Computed values

At the PBE+D3(BJ) level, WSeS (tungsten sulfoselenide) (Cm, #8) (under biaxial strain of -2% in the (001) plane) shows a maximum distance from S to its first-shell neighbors of 2.396 Å and a strain perpendicular to the (001) plane of 1.087 %.

According to r2SCAN+D3(BJ), SSe$_3$W$_2$ (Pmn2$_1$, #31) has a maximum distance from S to its first-shell neighbors of 2.414 Å.

According to rev-vdW-DF2, Mo$_2$STe$_7$W$_2$ (Pm, #6) (-1% [100] uniaxial strain) has a maximum distance from S to its first-shell neighbors of 2.456 Å and a mean transverse normal strain of 0.204 %.

At the r²SCAN level, Cd2ZnSSe2 (Cm) (+1% biaxial strain in the (100) plane) shows a maximum distance from S to its first-shell neighbors of 2.578 Å and a strain perpendicular to the (100) plane of -1.162 %.

At the r²SCAN level, S$_4$Se$_4$Sn$_3$Ti (C2/m, #12) (-1.2% [001] uniaxial strain) shows a maximum distance from S to its first-shell neighbors of 2.601 Å and a mean transverse normal strain of 0.292 %.

According to PBE+D3(BJ), Mo4SSe7 (Cm) (+1.6% uniaxial strain along [010]) has a maximum distance from S to its first-shell neighbors of 2.418 Å and a mean transverse normal strain of -0.306 %.

At the r2SCAN+D3(BJ) level, Mo3WS8 (Imm2) (+1% biaxial strain in the (010) plane) shows a maximum distance from S to its first-shell neighbors of 2.417 Å and a strain perpendicular to the (010) plane of -0.359 %.

At the PBE+D3(BJ) level, W3MoS8 (Imm2) (+2.25% biaxial strain in the (010) plane) shows a maximum distance from S to its first-shell neighbors of 2.425 Å and a strain perpendicular to the (010) plane of -0.722 %.